Simulation summary

Task: estimate the GGA-PBE result for wurtzite GaN in P63mc.
Answer: calculated bandgap 1.96 eV
As measured, it has a band gap of 3.44 eV (2H, direct).

Q: What does GW (G0W0@PBE) give for sodium yttrium fluoride (NaYF$_{4}$) in R$\bar{3}$m (in the unit cell of NaInF$_{4}$)?
A: The calculated bandgap is 10.80 eV.

Task: estimate the GGA-PBE result for TaNb2CO2 in Cm (+1.5% uniaxial strain along [010]).
Answer: calculated bandgap 0.00 eV

Task: estimate the HSE result for CaPbTi$_{2}$O$_{6}$ (calcium lead titanium oxide) in P4/mmm.
Answer: calculated bandgap 3.31 eV